Crystal & System & Method & Remark & Result \\
\hline
O-covered Mo(110) (0.50 ML, threefold sites, 2×1) & N atom (bonded to H and 2 C, and to Mo of the surface; donating an H bond to O) of intact adsorbed HNMe2, coverage 0.89 per nm² & r2SCAN+rVV10 & - & r(N-H) 1.02 Å; r(N-C) 1.48 Å; distance from adsorbate N to the bonded surface Mo atom 2.38 Å; H···O hydrogen-bond length (as donor) 2.23 Å; vertical distance above the highest heavy atom of the adsorbate-free surface 1.3 Å \\
AlN (10$\bar{1}$0) face with all top aluminum sites singly occupied by NH$_{2}$ and all top nitrogen sites singly occupied by hydrogen & surface N atom (bonded to 2 H and Al, and to Al of the adsorbate; donating 2 H bonds to N; level with the adsorbate-free surface's top heavy atom) beside the adsorbed product of the step N-AlEt2* + NH3 → N-AlEt(NH2)* + C2H6 (earlier: AlEt3 monomer binds at N-H and loses Et as C2H6), coverage 1.08 per nm² & r2SCAN+rVV10 & the product may have lower forms & r(N-H) 1.02 Å; r(N-Al) 1.88 Å; surface–adsorbate N–Al bond length 1.94 Å; shortest donated H···N hydrogen-bond length 2.18 Å \\
clean NiSi(010) surface (indexed in Pnma with b as the shortest axis) & N atom (bonded to H and 2 C, and to Si of the surface) of intact adsorbed HNMe2, coverage 0.89 per nm² & r2SCAN+rVV10 & the thin slab distorts; the surface is metastable, as it has a lower form & r(N-H) 1.03 Å; r(N-C) 1.48 Å; distance from adsorbate N to the bonded surface Si atom 1.96 Å; vertical distance above the highest heavy atom of the adsorbate-free surface 1.8 Å \\
amorphous Si$_{3}$N$_{4}$ with NH$_{2}$ and NH surface densities of 4.3 and 4.3 nm⁻², respectively & surface N atom (bonded to 2 H and Si, and to Hf of the adsorbate; 0.1 Å above the adsorbate-free surface's top heavy atom) beside intact adsorbed HfBr4, coverage 0.86 per nm² & r2SCAN+rVV10 & one small patch, and a learned potential made the glass; the surface is metastable, as it has a lower form; at best metastable, as a reacted form is lower & r(N-H) 1.02 Å; r(N-Si) 1.77 Å; surface–adsorbate N–Hf bond length 2.35 Å \\
amorphous Al$_{2}$O$_{3}$ with 7.2 OH groups/nm² & N atom (bonded to H, and to O and 2 Al of the surface) of intact adsorbed NH, coverage 0.90 per nm² & r2SCAN+rVV10 & one small patch, and a learned potential made the glass; the surface is metastable, as it has a lower form; at best metastable, as a reacted form is lower; a bond of the surface opens & r(N-H) 1.01 Å; distance from adsorbate N to the bonded surface O atom 1.50 Å; shortest adsorbate–surface N–Al distance 1.89 Å; d$_{max}$(N–Al) to the surface 2.07 Å; vertical distance above the highest heavy atom of the adsorbate-free surface -1.0 Å \\
GaN(10-10), with one NH2 on each top Ga and one H on each top N & N atom (in C6H6N; bonded to H and C, and to Ga of the surface; accepting an H bond from N, donating an H bond to N) of the adsorbed product of the step NH2* + aniline → NHPh* + NH3, coverage 1.01 per nm² & r2SCAN+rVV10 & the product may have lower forms & r(N-H) 1.02 Å; r(N-C) 1.39 Å; distance from adsorbate N to the bonded surface Ga atom 1.90 Å; d(H···A) of the H-bond accepted from N 2.37 Å; H···N hydrogen-bond length (as donor) 2.27 Å; vertical distance above the highest heavy atom of the adsorbate-free surface 0.0 Å \\
(0001) surface of α-quartz (SiO$_{2}$) with 9.7 geminal silanol groups per nm² & N atom (in NH; bonded to H, and to O and Si of the surface) of reacted NH (turned into H2NO (with OH from the slab, on Si)), coverage 0.70 per nm² & r2SCAN+rVV10 & other products may be lower & r(N-H) 1.01 Å; distance from adsorbate N to the bonded surface O atom 1.42 Å; distance from adsorbate N to the bonded surface Si atom 1.70 Å; vertical distance above the highest heavy atom of the adsorbate-free surface 0.5 Å \\
TiN(111), with a full layer of O in the places of the next N, and H on one O in three & N atom (in C8H27MoN4; bonded to H, 2 C and Mo; donating 2 H bonds to O; one of 3 alike) of reacted Mo(NMe2)4 (turned into C8H27MoN4 (with H3 from the slab, on O)), coverage 1.08 per nm² & r2SCAN+rVV10 & an idealized termination; other products may be lower & r(N-H) 1.02 Å; N-C bond length (min) 1.47 Å; d$_{max}$(N–C) 1.48 Å; r(N-Mo) 2.28 Å; shortest donated H···O hydrogen-bond length 2.00 Å; vertical distance above the highest heavy atom of the adsorbate-free surface 2.3 Å \\